First-principles data

Mg$_6$SbPN$_2$ (Imm2, no. 44)
functional: r²SCAN
ΔH$_f$: -0.8 eV/atom

AgAlI4 (I-4)
functional: r2SCAN+rVV10
static relative permittivity: 5

WAl5 (R-3c)
functional: r²SCAN
magnetization M: 0.0 μB per atom

Rb4BaSrAg2 (P3m1)
functional: r2SCAN+rVV10
magnetization M: 0.0 μB per atom

GePBr (P3m1, no. 156)
functional: r2SCAN+rVV10
volume per atom: 25 Å³/atom

P$_2$O$_3$S$_2$ (C2, no. 5)
functional: HSE
theoretical E$_g$^dir: 5.68 eV

Bi2NiTiO6 (R3)
functional: r2SCAN+U
ΔH$_f$: -1.9 eV/atom

Pt$_2$B (P6$_3$/mmc, no. 194)
functional: r²SCAN
volume per atom: 13 Å³/atom